Calculated properties

r2SCAN+rVV10 predicts that K2NpSbTe4 in P2/m has a nearest neighbours (Sb–Te) of 3.11 Å, a nearest neighbours (Np–Te) of 3.16 Å and a nearest neighbours (K–Te) of 3.47 Å.
r2SCAN+rVV10 gives C$_9$H$_{12}$Cl$_2$NO$_4$P in #2 a nearest neighbours (P–Cl) of 2.04 Å.
r2SCAN+U predicts that Rb$_5$Np$_2$Cl$_{12}$ in #2 has a nearest neighbours (Np–Cl) of 2.68 Å and a nearest neighbours (Rb–Cl) of 3.14 Å.
r2SCAN predicts that Ti3CrB4 in Pm has a nearest neighbours (B–B) of 1.79 Å, a nearest neighbours (Cr–B) of 2.24 Å and a nearest neighbours (Ti–B) of 2.28 Å.